Calculated properties

Task: estimate the derived from a search for surface states (r2SCAN+rVV10) result for PoO(TeO₃) in Ima2 (remark: may differ on a face or cut of like energy).
Answer: surface band gap as a percentage of the bulk gap at the semi-local level 87 %

Q: What does DFT-r2SCAN give for the (210) surface of BaZnH4 in Pnma?
A: The surface energy per unit area is 0.36 J m⁻².